| Compound | Theory | Shortest bond from adsorbate B to surface Cu [Å] | B-H bond length within the adsorbate [Å] |
|---|---|---|---|
| Cu(111) with adsorbed BH | rev-vdW-DF2 | 2.02 | 1.20 |